First-principles data

With transition-state theory on r2SCAN+rVV10 (no better than guessing on published processes), we obtain for the initial uptake of HfCl4 after the inhibitor N,N-dimethylaniline (100 Pa; a layer with a one-molecule gap in each cell wherever it stays) on bare W(110) versus amorphous Si3N4 with 4.3 NH2 and 4.3 NH per nm² (precursor at 10 Pa) (remark: this method missed its lab check on sticking probabilities; first steps on ideal surfaces, not a film's selectivity; one patch of a glass that a learned potential made; the slab has a lower form; this approach missed its lab check on selectivity; uptake on Si3N4 may be too high; uptake on W(110) may be too high) a log10 of the ratio of the uptake rate on W(110) to that on Si₃N₄ at 150 °C of 0.0, a log10 of the ratio of the uptake rate on W(110) to that on Si₃N₄ at 250 °C of 0.0 and a log10 of the ratio of the uptake rate on W(110) to that on Si₃N₄ at 350 °C of 0.0.